With r2SCANh, we obtain for Na3LiBr4 [Pm-3m, #221] (remark: doubtful: it includes the strain energy of another functional's geometry) a ΔE_mix vs. Fm-3m NaBr and Fm-3m LiBr of 17.48 meV/atom.
With PBE+D3(BJ), we obtain for NaLiBr2 [P4/mmm, #123] a ΔE_mix vs. Fm-3m NaBr and Fm-3m LiBr of 32.32 meV/atom.
Calculations on NaLi3Br4 [Pm-3m] with r2SCANh (remark: doubtful: it includes the strain energy of another functional's geometry) yield a ΔE_mix vs. Fm-3m NaBr and Fm-3m LiBr of 20.98 meV/atom.